Calculated properties

hexagonal Au1 Ga1 Zr1 [P6_3mc, No. 186]; HSE; theoretical E_gap: 0.00 eV
triclinic P1 S2 Sc1 Se2 [P-1, No. 2]; r2SCAN+rVV10; theoretical E_gap: 1.62 eV
orthorhombic F3 K1 Rb2 [Immm, No. 71]; HSE; theoretical E_gap: 7.78 eV
monoclinic Ba1 Bi2 Co1 O10 P2 [P2_1/c, No. 14]; HSE; theoretical E_gap: 4.12 eV
orthorhombic Au1 Mg1 Rh1 [Cmcm, No. 63]; r²SCAN; theoretical E_gap: 0.00 eV
Sc3N2 [R-3m]; HSE; theoretical E_gap: 0.00 eV
monoclinic P4 Rb5 [C2/m, No. 12]; r2SCAN+rVV10; theoretical E_gap: 0.25 eV
Li4CuO3 [Cc]; HSE; theoretical E_gap: 3.14 eV
C5H5CuIN3O [C2/c]; HSE; theoretical E_gap: 1.49 eV
monoclinic Li1 S2 Sn1 Tl1 [C2/m, No. 12]; HSE; theoretical E_gap: 0.92 eV
monoclinic Ca2Mn2Si4O11(OH)4·2H2O [C2, No. 5]; HSE; theoretical E_gap: 3.18 eV
triclinic ordered Hf0.25Zr0.75O2 [P1, No. 1]; HSE; theoretical E_gap: 5.54 eV
Rb3Y2PuTe6 [C2/m]; HSE; theoretical E_gap: 1.98 eV
NaCa3OsO6 [R-3c]; HSE; theoretical E_gap: 2.72 eV
monoclinic C6H6CuN8O4 [P2_1/c, No. 14]; HSE; theoretical E_gap: 4.23 eV
orthorhombic Ba1 Cu2 Sn1 Te4 [I222, No. 23]; HSE; theoretical E_gap: 0.54 eV